DFT results

Q: What does DFT-r2SCAN give for Y2CaS2F4 (I4/mmm, No. 139)?
A: The average volume per atom is 15.3 Å^3/atom.

Q: What does DFT-HSE06 give for GeSi6C7 (P63, No. 173)?
A: The calculated band gap Eg is 3.20 eV.

Task: estimate the DFT-r2SCAN result for Mo3Ta2Zn2N8 (Cmcm, No. 63).
Answer: calculated density 9.53 g/cm3 and cohesive energy of the solid 5.67 eV/atom

Task: estimate the PBEsol-1/2 result for Ga4Sc2O9 (C2/m, No. 12).
Answer: difference between the minimum direct gap and the fundamental gap in PBEsol-1/2 0.00 eV

Q: What does DFT-r2SCAN give for Nb3Zr13N16 (Pm-3m, No. 221)?
A: The bulk elastic modulus is 270 GPa.

Q: What does DFT-r2SCAN give for the (001) surface of Ca4SiTe2 (I-42d)?
A: The γ_surf is 0.60 J/m^2.

Q: What does DFT-HSE06 give for Ta2O5 (tantala) (P6/mmm, No. 191)?
A: The magnetic moment per atom is 0.00 μ_B/atom.

Task: estimate the DFT-HSE06 result for Sb2O8S (P-1, No. 2).
Answer: calculated band gap Eg 3.86 eV

Q: What does r2SCAN+U give for V_O⁰ in CoRb2Te3O12 (R-3m, No. 166) (O-rich)?
A: The formation energy is 1.17 eV.

Q: What does DFT-r2SCAN give for Ag2CuSbS4 (I-42m)?
A: The shear modulus is 18 GPa and the Young modulus is 48 GPa.

Task: estimate the DFT-HSE06 result for K2Y4C7N14 (C2/m, No. 12).
Answer: calculated band gap Eg 3.61 eV

Task: estimate the DFT-r2SCAN result for Rh3Ni3O8 (P4332, No. 212) (remark: the magnetic order is undecided).
Answer: magnetic moment per atom 0.21 μ_B/atom

Q: What does TASK give for CaAlSiN3 (Cc)?
A: The calculated Eg^dir − Eg (TASK) is 0.02 eV.

Q: What does DFT-r2SCAN give for YTcSi3 (I4mm)?
A: The bulk elastic modulus is 116 GPa.

Task: estimate the r2SCAN+U result for CaCuMnO4 (Pmc21).
Answer: bulk elastic modulus 165 GPa

Task: estimate the DFT-r2SCAN result for the (1 0 0) Ir2RuTi2GeSi surface (Cc, No. 9) (remark: may be polar).
Answer: γ_surf 2.16 J/m^2